Relaxed structures from a DFT study of Ge on Ga's site at the As core of the 90° Shockley partial in GaAs (F-43m)

They can include metastable forms and reference structures, such as a clean host or a free molecule. Learned potentials proposed many of the starting structures, and made any amorphous part.

The defect in the dipole's cell (As288Ga287Ge, charge -2, net moment 1 μB), relaxed in r2SCAN:
576
Lattice="19.6274 -19.6999 0.0151 21.968 19.6999 -0.0305 0 0 16.0337" pbc="T T T"
As 20.438 -16.83 0.047
Ga 22.725 -16.002 0.035
As 15.676 -13.54 0.037
As 22.621 -13.545 0.021
Ga 17.995 -12.717 0.032
Ga 24.901 -12.688 0.005
As 10.982 -10.268 0.038
As 17.964 -10.254 0.02
Ga 13.311 -9.424 0.014
Ga 20.282 -9.437 0.011
As 20.315 -6.977 0.004
Ga 8.596 -6.12 0.029
Ga 15.697 -6.141 0.006
As 8.505 -3.663 0.032
As 36.179 -3.726 0.028
Ga 3.815 -2.871 0.04
As 18.527 -0.421 -0.007
As 35.438 2.812 0.032
As 7.635 2.877 -0.006
Ga 30.606 3.598 0.04
Ga 37.741 3.697 0.029
Ga 16.643 3.762 -0.009
As 30.606 6.09 0.016
As 16.71 6.197 -0.007
As 23.584 6.162 -0.012
Ga 32.948 6.934 0.023
Ga 19.003 7.007 -0.012
Ga 25.918 6.969 -0.008
As 25.948 9.432 -0.001
As 19.018 9.454 -0.004
Ga 14.426 10.228 0.005
Ga 21.318 10.271 -0.005
Ga 28.275 10.254 0.011
As 14.39 12.662 0.035
As 21.278 12.723 0.003
As 28.247 12.72 0.004
Ga 16.659 13.529 0.003
Ga 23.582 13.541 0.003
As 23.479 15.995 0.008
Ga 18.818 16.817 0.017
Ga 31.757 -3.024 0.084
As 3.478 -0.419 0.115
As 38.159 -0.427 0.054
Ga 35.795 0.337 0.079
Ga 1.144 0.413 0.077
Ga 7.917 0.396 0.071
Ga 13.887 0.624 0.269
As 32.25 -0.698 0.411
Ga 11.647 0.613 1.308
As 12.239 -3.57 1.86
As 28.718 -0.484 1.896
Ga 24.327 0.42 1.909
As 10.974 2.935 1.899
Ga 8.706 7.013 1.943
Ga 19.285 -15.993 2.049
As 19.169 -13.538 2.033
As 26.048 -13.508 1.993
Ga 14.466 -12.761 2.043
Ga 21.473 -12.72 2.023
As 14.463 -10.273 2.026
As 21.433 -10.264 2.012
As 28.305 -10.258 1.978
Ga 30.615 -9.499 1.985
Ga 9.818 -9.397 2.04
Ga 16.795 -9.439 2.026
Ga 23.733 -9.438 2.005
As 30.601 -7.078 1.979
As 16.833 -6.968 2.024
As 23.755 -6.987 1.996
As 9.828 -6.903 2.029
Ga 19.169 -6.153 2.01
Ga 26.059 -6.18 1.983
Ga 12.175 -6.053 1.954
As 5.03 -3.674 2.049
As 19.296 -3.692 2.009
As 26.142 -3.727 1.973
Ga 21.634 -2.857 1.986
Ga 28.446 -2.939 1.961
Ga 14.68 -2.808 1.98
Ga 35.042 -2.836 2.021
As 21.964 -0.409 1.97
As 34.469 -0.435 2.004
Ga 17.495 0.417 2.022
Ga 39.287 0.419 2.037
As 4.245 2.869 2.023
As 17.716 2.876 1.995
As 24.639 2.868 1.968
Ga 34.169 3.508 2.041
Ga 20.02 3.708 1.992
Ga 27.02 3.652 1.97
Ga 6.497 3.752 1.973
Ga 13.215 3.827 1.965
As 34.107 6.035 2.026
As 27.093 6.128 1.987
As 13.273 6.245 1.992
As 20.126 6.165 1.993
Ga 29.444 6.933 2.026
Ga 15.575 7 1.997
Ga 22.438 6.989 1.993
As 15.578 9.434 2.005
As 22.471 9.447 2
As 29.464 9.424 2.014
Ga 17.864 10.267 2
Ga 24.788 10.269 2.003
As 17.819 12.714 2.002
As 24.761 12.729 2.009
Ga 20.109 13.536 2.007
Ga 27.08 13.564 2.014
As 19.999 15.986 2.01
Ga 22.282 16.815 2.009
As 21.98 19.273 2.028
As 16.984 -16.825 2.053
Ga 32.879 -6.252 2.071
As 32.828 -3.831 2.118
Ga 7.349 -2.795 2.081
As 15.208 -0.398 2.057
Ga 4.67 0.421 2.097
As 31.713 2.721 2.077
As 7.051 -0.34 2.221
Ga 31.021 0.315 2.217
As 11.757 -0.361 3.637
Ga 11.19 -2.75 3.921
Ge 35.906 0.328 3.906
Ga 27.638 0.382 3.88
Ga 9.863 3.804 3.929
As 9.851 6.235 3.939
Ga 22.733 -16 4.044
As 15.684 -13.551 4.044
As 22.62 -13.547 4.027
Ga 18.001 -12.722 4.036
Ga 24.91 -12.724 4.012
As 10.981 -10.272 4.038
As 17.968 -10.262 4.025
As 24.863 -10.278 4.005
Ga 27.158 -9.477 3.987
Ga 13.301 -9.394 4.019
Ga 20.285 -9.443 4.016
As 20.317 -6.985 4.009
As 27.151 -7.046 3.986
As 13.319 -6.903 3.993
Ga 29.461 -6.326 3.98
Ga 22.629 -6.155 3.998
Ga 15.674 -6.11 4.026
Ga 8.674 -6.007 4.04
As 29.452 -3.917 3.951
As 22.743 -3.7 3.989
As 36.212 -3.707 4.003
As 15.771 -3.642 4.031
As 8.702 -3.499 4.046
Ga 3.786 -2.88 4.042
Ga 25.058 -2.88 3.974
Ga 18.152 -2.846 4.011
As 3.459 -0.423 4.046
As 25.33 -0.428 3.956
Ga 1.139 0.417 4.043
Ga 14.054 0.4 4.045
Ga 20.862 0.424 4.005
As 28.152 2.811 3.995
As 14.287 2.874 3.953
As 21.154 2.876 3.99
As 7.58 2.997 4.002
Ga 16.581 3.693 3.993
Ga 23.491 3.701 3.978
Ga 37.777 3.688 4.03
As 16.681 6.149 3.999
As 30.6 6.079 4.05
As 23.598 6.164 3.99
Ga 32.945 6.929 4.019
Ga 12.141 7.027 3.994
Ga 18.979 6.979 3.997
Ga 25.932 6.981 3.989
As 19.004 9.433 4.001
As 12.132 9.452 3.992
As 25.971 9.452 4
Ga 14.438 10.225 4.014
Ga 21.306 10.259 4.004
Ga 28.304 10.294 4.011
As 14.415 12.652 4.035
As 21.267 12.712 4.011
As 28.307 12.78 4.01
Ga 16.676 13.54 4.005
Ga 23.57 13.533 4.011
As 23.457 15.986 4.015
Ga 18.86 16.814 4.027
As 20.443 -16.827 4.054
Ga 31.678 -3.044 4.132
As 18.514 -0.403 4.066
As 38.295 -0.417 4.104
As 35.465 2.816 4.06
Ga 30.586 3.582 4.07
Ga 8.082 0.609 4.305
As 31.185 -0.635 4.556
Ga 10.318 0.603 5.337
As 28.899 -0.625 5.705
Ga 28.427 -3.019 5.936
As 10.948 2.927 5.91
As 19.169 -13.537 6.046
As 26.047 -13.505 6.03
Ga 14.509 -12.711 6.044
Ga 21.473 -12.721 6.034
As 21.43 -10.265 6.023
As 28.31 -10.258 5.991
As 14.482 -10.24 6.021
Ga 30.612 -9.471 6.01
Ga 9.819 -9.402 6.041
Ga 16.811 -9.427 6.027
Ga 23.731 -9.441 6.007
As 16.847 -6.966 6.015
As 23.749 -6.992 6.003
As 30.603 -7.046 6.007
As 9.827 -6.908 6.041
Ga 19.178 -6.152 6.012
Ga 26.056 -6.198 5.991
Ga 12.171 -6.055 6.017
As 26.122 -3.752 5.98
As 5.003 -3.703 6.036
As 19.304 -3.697 6.002
As 12.226 -3.566 6.013
Ga 21.638 -2.864 5.995
Ga 35.083 -2.898 6.012
Ga 7.308 -2.815 6.03
As 21.965 -0.416 6.001
As 34.845 -0.423 5.985
Ga 24.282 0.434 5.973
As 4.239 2.875 6.037
As 17.695 2.871 6.002
As 24.621 2.879 5.989
Ga 13.237 3.722 5.967
Ga 20.013 3.695 5.992
Ga 26.987 3.689 5.973
Ga 6.502 3.755 6.031
As 34.159 6.141 6.027
As 13.261 6.17 5.982
As 20.121 6.156 5.998
As 27.08 6.153 6
Ga 8.712 7.005 5.959
Ga 15.556 6.978 6.003
Ga 22.436 6.978 5.995
Ga 29.43 6.956 6.031
As 15.571 9.42 6.017
As 22.467 9.437 6.005
As 29.458 9.439 6.021
Ga 17.86 10.257 6.003
Ga 24.785 10.254 6.005
As 17.823 12.706 6.006
As 24.751 12.713 6.011
Ga 20.114 13.534 6.02
Ga 27.067 13.543 6.009
As 20.013 15.985 6.031
Ga 22.297 16.821 6.029
As 16.986 -16.819 6.081
Ga 19.288 -15.993 6.064
Ga 32.9 -6.259 6.051
As 32.863 -3.833 6.09
Ga 14.635 -2.778 6.058
As 6.762 -0.403 6.109
Ga 4.483 0.411 6.083
Ga 17.32 0.425 6.064
Ga 39.372 0.44 6.1
As 31.912 2.824 6.087
Ga 34.25 3.671 6.068
As 22.065 19.286 6.057
As 14.927 -0.328 6.196
Ga 32.513 0.425 6.29
As 10.205 -0.388 7.645
Ga 27.884 0.401 7.823
Ga 10.814 -2.776 7.922
As 25.482 -0.422 7.904
As 28.191 2.844 7.95
Ga 9.876 3.774 7.929
As 22.627 -13.541 8.039
Ga 24.907 -12.682 8.022
As 17.966 -10.251 8.037
As 24.872 -10.241 8.014
Ga 13.311 -9.421 8.029
Ga 20.285 -9.435 8.028
Ga 27.175 -9.445 7.994
As 20.316 -6.975 8.021
As 27.183 -7.004 7.997
As 13.35 -6.946 8
Ga 22.633 -6.152 8.009
Ga 29.486 -6.22 8.005
Ga 8.595 -6.119 8.046
Ga 15.697 -6.14 8.022
As 29.522 -3.782 7.977
As 8.504 -3.662 8.049
As 15.823 -3.683 8.012
As 22.752 -3.692 8
As 36.206 -3.744 8.025
Ga 18.181 -2.865 8.011
Ga 25.074 -2.864 7.979
As 18.525 -0.42 8.009
Ga 20.844 0.427 7.988
As 7.635 2.878 8.011
As 21.14 2.877 8
As 14.363 3.005 8.003
Ga 23.476 3.707 7.992
Ga 16.643 3.761 8.007
As 30.606 6.094 8.03
As 9.844 6.208 7.958
As 16.711 6.197 8.008
As 23.583 6.163 8.004
Ga 32.945 6.944 8.033
Ga 12.141 6.99 7.982
Ga 19.002 7.009 8.004
Ga 25.917 6.97 8.008
As 12.134 9.419 7.986
As 25.948 9.433 8.015
As 19.017 9.456 8.01
Ga 14.428 10.229 8.021
Ga 21.319 10.269 8.012
Ga 28.275 10.254 8.027
As 21.28 12.72 8.022
As 28.247 12.72 8.021
Ga 16.673 13.514 8.01
Ga 23.584 13.54 8.021
As 23.482 15.993 8.03
Ga 18.841 16.811 8.032
As 20.447 -16.827 8.072
Ga 22.731 -15.998 8.055
As 15.681 -13.533 8.056
Ga 18 -12.713 8.051
As 10.981 -10.261 8.05
Ga 31.812 -3.001 8.12
Ga 3.818 -2.872 8.06
As 3.498 -0.418 8.141
As 38.225 -0.428 8.059
Ga 1.173 0.418 8.114
Ga 7.916 0.396 8.09
Ga 35.891 0.36 8.058
As 35.452 2.819 8.06
Ga 30.606 3.601 8.057
Ga 37.756 3.705 8.054
As 14.397 12.664 8.051
Ga 13.887 0.624 8.285
As 32.305 -0.649 8.476
Ga 11.647 0.613 9.324
As 12.238 -3.569 9.877
As 28.728 -0.478 9.9
Ga 24.322 0.423 9.924
As 10.974 2.934 9.915
As 26.05 -13.506 10.011
Ga 21.474 -12.718 10.04
As 14.463 -10.266 10.042
As 21.435 -10.262 10.029
As 28.307 -10.256 9.995
Ga 30.618 -9.498 10.001
Ga 16.796 -9.435 10.043
Ga 23.736 -9.435 10.021
As 30.606 -7.076 9.996
As 16.833 -6.965 10.041
As 23.758 -6.984 10.012
As 9.828 -6.901 10.045
Ga 19.169 -6.152 10.026
Ga 26.063 -6.176 9.998
Ga 12.175 -6.052 9.97
As 19.295 -3.69 10.026
As 26.149 -3.722 9.986
Ga 21.631 -2.856 10.001
Ga 28.455 -2.935 9.976
Ga 35.101 -2.907 10.044
Ga 14.679 -2.807 9.997
As 34.671 -0.511 9.971
As 21.962 -0.407 9.986
Ga 17.495 0.418 10.04
As 4.247 2.869 10.044
As 17.716 2.876 10.011
As 24.638 2.87 9.984
Ga 20.019 3.71 10.008
Ga 27.019 3.655 9.987
Ga 6.498 3.753 9.992
Ga 13.216 3.826 9.981
As 27.092 6.13 10.003
As 34.103 6.058 10.034
As 13.273 6.244 10.008
As 20.125 6.167 10.01
Ga 29.443 6.935 10.042
Ga 8.707 7.014 9.96
Ga 15.576 6.998 10.013
Ga 22.437 6.99 10.011
As 15.579 9.432 10.021
As 22.47 9.447 10.019
As 29.463 9.426 10.03
Ga 17.865 10.266 10.017
Ga 24.788 10.269 10.021
As 17.82 12.711 10.022
As 24.761 12.729 10.029
Ga 20.11 13.534 10.026
Ga 27.08 13.563 10.032
As 20.001 15.982 10.034
Ga 22.282 16.815 10.03
As 21.984 19.273 10.048
As 16.985 -16.824 10.079
Ga 19.285 -15.992 10.07
As 19.171 -13.536 10.052
Ga 14.468 -12.752 10.06
Ga 9.818 -9.395 10.056
Ga 32.886 -6.256 10.09
As 32.856 -3.833 10.148
As 5.03 -3.675 10.07
Ga 7.349 -2.796 10.1
As 15.208 -0.397 10.074
Ga 4.676 0.422 10.126
Ga 39.291 0.418 10.072
As 31.713 2.743 10.1
Ga 34.169 3.544 10.059
As 7.054 -0.341 10.243
Ga 31.015 0.346 10.262
As 11.756 -0.361 11.654
Ga 11.191 -2.75 11.938
Ga 27.639 0.384 11.888
Ga 9.863 3.802 11.947
As 22.618 -13.548 12.045
Ga 24.908 -12.725 12.029
As 17.968 -10.26 12.042
As 24.861 -10.279 12.022
Ga 27.157 -9.479 12.004
Ga 13.301 -9.392 12.037
Ga 20.285 -9.442 12.033
As 20.318 -6.984 12.025
As 27.15 -7.048 12.001
As 13.32 -6.901 12.01
Ga 29.46 -6.331 11.995
Ga 22.629 -6.155 12.013
Ga 15.674 -6.109 12.043
As 29.454 -3.922 11.963
As 22.742 -3.7 12.002
As 15.771 -3.642 12.048
Ga 25.056 -2.879 11.985
Ga 18.152 -2.846 12.028
As 25.331 -0.426 11.967
Ga 20.862 0.425 12.023
Ga 35.816 0.383 11.985
As 28.152 2.813 12.011
As 14.287 2.874 11.969
As 21.153 2.877 12.006
As 7.581 2.995 12.019
Ga 16.581 3.693 12.01
Ga 23.49 3.701 11.995
Ga 37.75 3.695 12.042
As 16.681 6.149 12.016
As 9.85 6.233 11.955
As 23.598 6.164 12.007
Ga 32.943 6.935 12.038
Ga 12.14 7.023 12.01
Ga 18.978 6.98 12.015
Ga 25.933 6.98 12.007
As 12.129 9.447 12.009
As 19.002 9.435 12.021
As 25.972 9.452 12.018
Ga 14.436 10.215 12.03
Ga 21.304 10.259 12.023
Ga 28.304 10.293 12.029
As 21.264 12.713 12.032
As 28.308 12.779 12.028
Ga 16.676 13.522 12.034
Ga 23.567 13.533 12.03
As 23.454 15.987 12.037
Ga 18.846 16.82 12.041
As 20.441 -16.829 12.074
Ga 22.731 -16.001 12.063
As 15.681 -13.544 12.059
Ga 17.998 -12.72 12.053
As 10.98 -10.268 12.055
Ga 8.674 -6.009 12.058
As 36.213 -3.736 12.056
As 8.703 -3.5 12.065
Ga 3.783 -2.88 12.062
As 3.45 -0.424 12.068
As 18.514 -0.402 12.083
As 38.18 -0.427 12.062
Ga 1.125 0.413 12.071
Ga 14.054 0.4 12.062
As 35.436 2.837 12.056
Ga 30.583 3.591 12.097
As 30.598 6.085 12.068
As 14.414 12.639 12.054
Ga 31.678 -3.048 12.152
Ga 8.085 0.608 12.326
As 31.166 -0.641 12.568
Ga 10.32 0.603 13.356
As 28.887 -0.635 13.714
Ga 28.416 -3.032 13.946
As 10.949 2.927 13.928
As 26.045 -13.508 14.047
As 21.426 -10.27 14.039
As 28.305 -10.264 14.007
As 14.481 -10.239 14.039
Ga 30.607 -9.479 14.027
Ga 16.81 -9.427 14.044
Ga 23.727 -9.446 14.023
As 30.594 -7.057 14.024
As 16.847 -6.966 14.032
As 23.745 -6.996 14.018
Ga 19.179 -6.153 14.028
Ga 26.05 -6.203 14.006
Ga 12.172 -6.056 14.035
As 26.112 -3.757 13.991
As 19.305 -3.697 14.019
As 12.227 -3.567 14.03
Ga 21.64 -2.864 14.011
Ga 35.051 -2.893 14.048
Ga 7.308 -2.815 14.047
As 21.969 -0.416 14.017
As 34.787 -0.437 14.021
Ga 24.287 0.433 13.988
As 17.695 2.871 14.019
As 24.621 2.878 14.006
Ga 13.237 3.722 13.984
Ga 20.013 3.695 14.009
Ga 26.987 3.686 13.992
Ga 6.501 3.753 14.048
As 34.153 6.143 14.045
As 13.26 6.17 13.999
As 20.121 6.156 14.016
As 27.082 6.151 14.018
Ga 8.709 7.001 13.976
Ga 15.556 6.976 14.021
Ga 22.436 6.978 14.012
As 15.57 9.417 14.035
As 22.467 9.437 14.022
As 29.459 9.439 14.039
Ga 17.858 10.256 14.027
Ga 24.785 10.254 14.023
As 17.818 12.704 14.038
As 24.751 12.713 14.028
Ga 20.105 13.54 14.038
Ga 27.067 13.542 14.026
As 19.999 15.991 14.05
Ga 22.282 16.824 14.046
As 16.963 -16.827 14.086
Ga 19.269 -16.002 14.076
As 19.161 -13.544 14.061
Ga 14.504 -12.711 14.06
Ga 21.466 -12.727 14.05
Ga 9.82 -9.405 14.061
As 9.828 -6.91 14.059
Ga 32.891 -6.274 14.064
As 32.845 -3.856 14.109
As 5.003 -3.704 14.053
Ga 14.636 -2.778 14.075
As 6.761 -0.404 14.126
Ga 4.481 0.409 14.1
Ga 17.32 0.425 14.081
Ga 39.272 0.415 14.079
As 31.903 2.818 14.104
As 4.238 2.873 14.054
Ga 34.239 3.673 14.068
Ga 29.431 6.958 14.051
As 22 19.285 14.064
As 14.927 -0.328 14.213
Ga 32.468 0.408 14.315
As 10.206 -0.389 15.662
Ga 27.89 0.395 15.846
Ga 10.815 -2.777 15.939
As 25.486 -0.425 15.92
Ga 9.877 3.774 15.946
As 24.865 -10.249 16.03
Ga 27.167 -9.456 16.011
As 27.168 -7.019 16.013
As 13.35 -6.948 16.018
Ga 22.632 -6.154 16.026
Ga 29.467 -6.24 16.022
As 29.482 -3.811 15.99
As 15.824 -3.684 16.03
As 22.752 -3.694 16.017
Ga 18.182 -2.866 16.028
Ga 25.074 -2.867 15.996
Ga 20.847 0.425 16.005
As 28.192 2.84 15.968
As 21.14 2.876 16.017
As 14.363 3.005 16.021
Ga 23.476 3.705 16.01
As 9.844 6.207 15.975
Ga 12.14 6.989 16
As 12.132 9.417 16.003
